First-principles data

When the (100) surface of FrH₂Na (space group P4/nmm, tetragonal) (13.5-Å-thick slab) is calculated with DFT-PBEsol, the theoretical band gap is 2.50 eV. We ran DFT-HSE06 on the (101) surface of AuIr₂Si₂ (space group I4/mmm, tetragonal) (3.5-Å-thick slab) and found that its theoretical band gap is 0.00 eV. When Ba₂MgSn₆ (space group P-3m1, trigonal) is calculated with vdW-DF, the theoretical band gap is 0.00 eV. When SrScAs (space group P4/nmm) is calculated with DFT-HSE06, the theoretical band gap is 0.00 eV. We ran DFT-HSE06 on the (100) surface of Pd₃Se (space group Cmcm, orthorhombic) (11.5-Å-thick slab) and found that its theoretical band gap is 0.00 eV. Measurements on CuGeInSe4 (tetragonal) find a band gap of 1.3 eV. When CuGeInSe₄ (space group C2, monoclinic) is calculated with DFT-PBEsol, the theoretical band gap is 0.61 eV. In experiments on GeO2 (rutile, P42/mnm), the band gap is 4.6 eV. When GeO₂ (germania) (space group Pnma, orthorhombic) is calculated with DFT (LDA), the theoretical band gap is 3.03 eV. We ran DFT-r2SCAN on BaSr2Pd2Cd2 (space group C2/c) and found that its theoretical band gap is 0.00 eV. We ran HISS on the (001) surface of CuHfSi₄Zr (space group Cmcm, orthorhombic) (9.1-Å-thick slab) and found that its theoretical band gap is 0.00 eV. When the (11-20) surface of RbLaSe2 (space group R-3m) (8.8 Å film) is calculated with HSEsol, the theoretical band gap is 3.03 eV. Measurements on GeSe (Pnma) find a band gap of 1.16 eV (orthorhombic). We ran evGW0@PBEsol on orthorhombic germanium monoselenide and found that its theoretical band gap is 1.14 eV. When Al₈Pt₅Ru₃ (space group Pm-3m, cubic) is calculated with HSEsol, the theoretical band gap is 0.00 eV.